First-principles data

DFT-LDA predicts that orthorhombic Ti2Ag3Al3 [Pmmm] (remark: doubtful: it includes the strain energy of another functional's geometry) has a formation energy from the elements of -0.20 eV atom⁻¹.
RPA@r²SCAN predicts that cubic LaNbCo4 [F-43m] has a formation energy from the elements of 0.19 eV atom⁻¹.
DFT (r2SCAN) predicts that rhombohedral KRuO3 [R-3] has a formation energy from the elements of -1.38 eV atom⁻¹.
MS1 predicts that K2MnI6 [Fm-3m] has a formation energy from the elements of -0.99 eV atom⁻¹.
LAK predicts that orthorhombic C2H10N2Te5 [P2_12_12] (remark: doubtful: it includes the strain energy of another functional's geometry) has a formation energy from the elements of 0.06 eV atom⁻¹.
DFT (PBEsol) predicts that Nb2Ru3 [I4/mmm] has a formation energy from the elements of -0.10 eV atom⁻¹.
r²SCAN-L gives trigonal RuCoPbO6 [P312] (remark: doubtful: it includes the strain energy of another functional's geometry) a formation energy from the elements of -1.16 eV atom⁻¹.
DFT (PBEsol) predicts that tetragonal Cr8Ru [I4/mmm] has a formation energy from the elements of 0.05 eV atom⁻¹.
PET-OMat-S (machine-learned potential) gives Pu4BiAs3 [Pm-3m] a formation energy from the elements of -0.85 eV atom⁻¹.
DFT (r2SCAN) predicts that tetragonal CaCuAs [I4_1md] has a formation energy from the elements of -0.88 eV atom⁻¹.
DFT (r2SCAN) predicts that Li2MgBeN2 [R3m] has a formation energy from the elements of -0.79 eV atom⁻¹.
hybrid DFT (HSE06) predicts that Fe3Pt4Ga [Pmmm] (remark: doubtful: it includes the strain energy of another functional's geometry) has a formation energy from the elements of -0.58 eV atom⁻¹.